Calculated properties

Task: estimate the DFT (r2SCAN) result for an O atom (bonded to 2 In and 2 Zn; 2.84 Å from the defect) at an O vacancy (charge +2; the missing O was bonded to 2 Ga and 1 Zn; nearest metals Ga at 2.1 Å, Ga at 2.7 Å, Zn at 2.7 Å, Ga at 3.4 Å and Zn at 3.9 Å) in non-crystalline InGaZnO4 formed by cooling at 270 kelvin per picosecond (remark: not checked against measurements; a learned potential made the glass; without the cell's charged background, about 0.2 eV higher per unit of positive charge; with the core hole its sign may differ).
Answer: O 1s binding energy shift in the initial-state approximation, relative to the O mean in the pristine film -0.32 eV and initial-state O 1s core-level binding energy shift relative to the same atom in the defect-free structure 0.36 eV

Q: What does DFT (r2SCAN) give for an O atom (bonded to 4 In; 3.08 Å from the defect) at an O vacancy (charge 0; the missing O was bonded to 4 In; nearest metals In at 1.6 Å, In at 1.8 Å, In at 2.2 Å, In at 2.5 Å and In at 3.6 Å) in amorphous In2O3 (remark: not checked against measurements; a learned potential made the glass; with the core hole its sign may differ)?
A: The O 1s binding energy shift in the initial-state approximation, relative to the O mean in the pristine film is 0.35 eV and the initial-state O 1s core-level binding energy shift relative to the same atom in the defect-free structure is 0.14 eV.

Q: What does DFT (r2SCAN) give for an O atom (bonded to 3 Ga; 1.56 Å from the defect) at an O vacancy holding two H (charge +2; as one H on metal and a hydroxyl; the missing O was bonded to 4 Ga; nearest metals Ga at 1.8 Å, Ga at 2.1 Å, Ga at 2.2 Å, Ga at 2.4 Å and Ga at 3.3 Å) in amorphous Ga2O3 (remark: not checked against measurements; a learned potential made the glass; without the cell's charged background, about 0.2 eV higher per unit of positive charge; with the core hole its sign may differ)?
A: The O 1s binding energy shift in the initial-state approximation, relative to the O mean in the pristine film is 0.46 eV and the initial-state O 1s core-level binding energy shift relative to the same atom in the defect-free structure is 0.63 eV.

Task: estimate the DFT (r2SCAN) result for an O atom (bonded to 2 In and 2 Ga; 3.73 Å from the defect) at an O vacancy (charge 0; the missing O was bonded to 4 In; nearest metals In at 1.9 Å, In at 2.1 Å, In at 2.2 Å, Ga at 3.3 Å and In at 3.6 Å) in amorphous indium-gallium oxide (1:2 In:Ga) (remark: not checked against measurements; a learned potential made the glass; with the core hole its sign may differ).
Answer: O 1s binding energy shift in the initial-state approximation, relative to the O mean in the pristine film 0.55 eV and initial-state O 1s core-level binding energy shift relative to the same atom in the defect-free structure -0.10 eV

Q: What does DFT (r2SCAN) give for an O atom (bonded to 2 In and 1 Ga; 3.16 Å from the defect) at an O vacancy holding one H (charge +1; as H on metal; the missing O was bonded to 1 In and 2 Ga; nearest metals Ga at 2.1 Å, Ga at 2.5 Å, In at 3.1 Å, Ga at 3.2 Å and Ga at 3.6 Å) in amorphous In-Ga oxide (In:Ga = 2:1) (remark: not checked against measurements; a learned potential made the glass; without the cell's charged background, about 0.2 eV higher per unit of positive charge; with the core hole its sign may differ)?
A: The O 1s binding energy shift in the initial-state approximation, relative to the O mean in the pristine film is -0.08 eV and the initial-state O 1s core-level binding energy shift relative to the same atom in the defect-free structure is -0.05 eV.

Q: What does DFT (r2SCAN) give for an O atom (bonded to 2 In and 2 Zn; 2.66 Å from the defect) at an O vacancy holding one H (charge -1; as H on metal; the missing O was bonded to 2 In and 2 Zn; nearest metals Zn at 1.8 Å, In at 2.0 Å, Zn at 2.3 Å, In at 2.7 Å and In at 3.7 Å) in amorphous In-Ga-Zn-O (In:Ga:Zn = 5:1:6) (remark: not checked against measurements; a learned potential made the glass; it may ionize in a larger cell; metals trap two of the electrons, and in HSE06 such forms are almost never as stable as charge +1; without the cell's charged background, about 0.2 eV higher per unit of positive charge; with the core hole its sign may differ)?
A: The O 1s binding energy shift in the initial-state approximation, relative to the O mean in the pristine film is 0.09 eV and the initial-state O 1s core-level binding energy shift relative to the same atom in the defect-free structure is 0.15 eV.

Task: estimate the DFT (r2SCAN) result for an O atom (bonded to 2 In and 1 Ga; to 3 In and 1 Ga without the defect; 2.47 Å from the defect) at an O vacancy (charge +2; the missing O was bonded to 3 In and 1 Ga; nearest metals In at 2.2 Å, Ga at 2.3 Å, In at 2.3 Å, In at 2.8 Å and Ga at 3.1 Å) in amorphous indium-gallium oxide (3:1 In:Ga) (remark: not checked against measurements; a learned potential made the glass; without the cell's charged background, about 0.2 eV higher per unit of positive charge; with the core hole its sign may differ).
Answer: O 1s binding energy shift in the initial-state approximation, relative to the O mean in the pristine film 0.21 eV and initial-state O 1s core-level binding energy shift relative to the same atom in the defect-free structure 0.55 eV

Q: What does DFT (r2SCAN) give for an O atom (bonded to 4 In; 2.71 Å from the defect) at an O vacancy (charge 0; the missing O was bonded to 4 In; nearest metals In at 1.8 Å, In at 2.2 Å, In at 2.3 Å, In at 2.5 Å and In at 3.7 Å) in amorphous In-Ga-Zn-O (In:Ga:Zn = 5:1:3) (remark: not checked against measurements; a learned potential made the glass; with the core hole its sign may differ)?
A: The O 1s binding energy shift in the initial-state approximation, relative to the O mean in the pristine film is 0.15 eV and the initial-state O 1s core-level binding energy shift relative to the same atom in the defect-free structure is -0.09 eV.